Computed values

According to GFN1-xTB (tight binding), Ge3Si7 (Imm2, no. 44) has a v_L (polycrystal) of 6.688 km s⁻¹, a transverse elastic wave velocity in the polycrystal of 3.723 km s⁻¹ and a Debye temperature from elastic constants of 435.9 K.
According to PBE+D3(BJ), SnSi5C6 (P31m, no. 157) has a formation energy of -0.10 eV per atom.
At the GW (G₀W₀@PBE) level, SnGeO4 (Pmn21, no. 31) (under biaxial strain of +2% in the (010) plane) shows a calculated lowest direct band-gap energy E_dir of 1.631 eV.
At the Tersoff (force field) level, bromellite (BeO) ([0001]–[11-20] shear strain: +2.25%) shows a strain energy of 1.915 meV per atom and a shear component of the stress tensor of 3.664 GPa.
According to PBE0@PBE, Ge2SbAsTe5 (P3m1, no. 156) (under biaxial strain of -1% in the (0001) plane) (remark: doubtful: the step to a band edge, which was taken from another method's bands, may not hold here) has a calculated E_gap of 0.85 eV.
At the GLLB-SC level, an atomically thin sheet of CdHgBr4 shows an electron effective mass m* of 0.58 mₑ.
At the CHGNet 0.3.0 (machine-learned potential) level, PbCdS2 (P4/mmm) (at 6 GPa) shows an average volume per atom of 22.2 Å3/atom.
At the SevenNet-0 (machine-learned potential) level, HfSi4Ge5 (I-4m2, no. 119) shows an average volume per atom of 22.9 Å3/atom.